{"compound": "bare Ru(0001) versus amorphous HfO2 with 6.7 F per nm²", "system": "initial uptake of RuO4 with no inhibitor, 10 Pa precursor partial pressure", "method": "transition-state theory on r2SCAN+rVV10 (no better than guessing on published processes)", "remark": "this method missed its lab check on sticking probabilities; first steps on ideal surfaces, not a film's selectivity; one patch of a glass that a learned potential made; the limits are for a further step that takes 1 s or no time; the slab has a lower form; this approach missed its lab check on selectivity; uptake on Ru(0001) may be too high", "lower limit of log10 of the uptake rate on Ru(0001) over that on fluorinated HfO2 (150 °C)": 12.4, "lower limit of log10 of the uptake rate on Ru(0001) over that on fluorinated HfO2 (250 °C)": 10.8, "lower limit of log10 of the uptake rate on Ru(0001) over that on fluorinated HfO2 (350 °C)": 9.7, "upper limit of log10 of the uptake rate on Ru(0001) over that on fluorinated HfO2 (150 °C)": 21.5, "upper limit of log10 of the uptake rate on Ru(0001) over that on fluorinated HfO2 (250 °C)": 20.6, "upper limit of log10 of the uptake rate on Ru(0001) over that on fluorinated HfO2 (350 °C)": 20.0}